Q: What does HSE give for orthorhombic AgRbCsP (Ama2, no. 40)?
A: The volume is 33.9 Å³/atom.

Q: What does PET-OMat-S (machine-learned potential) give for cubic CoFe3N4 (P-43m, no. 215)?
A: The volume is 9.5 Å³/atom.

Q: What does EAM (force field) give for MgZrPtPd (F-43m)?
A: The volume is 18.3 Å³/atom.

Task: estimate the PET-OMat-S (machine-learned potential) result for ScPtCu (I4mm).
Answer: volume 16.2 Å³/atom

Task: estimate the PET-MAD-S 1.6 (machine-learned potential) result for monoclinic Al6NP3As2 (Pm, no. 6).
Answer: volume 19.2 Å³/atom

Q: What does LDA give for monoclinic Si2GeO6 (C2, no. 5)?
A: The volume is 12.4 Å³/atom.

Task: estimate the r²SCAN result for tetragonal AgTeCl2F4 (I4/mmm, no. 139).
Answer: volume 23.1 Å³/atom

Q: What does SevenNet-0 (machine-learned potential) give for tetragonal BiMgRb (P4/nmm, no. 129)?
A: The volume is 37.6 Å³/atom.

Q: What does SevenNet-l3i5 (machine-learned potential) give for orthorhombic Hf3SiC (Cmcm, no. 63)?
A: The volume is 16.6 Å³/atom.

Q: What does EAM (force field) give for monoclinic Pt3PdFe (Cm, no. 8)?
A: The volume is 14.0 Å³/atom.

Task: estimate the GGA-PBEsol result for BaCu2Al (R-3m).
Answer: volume 22.2 Å³/atom

Q: What does r²SCAN give for monoclinic Al2InP2As (Cm, no. 8)?
A: The volume is 22.9 Å³/atom.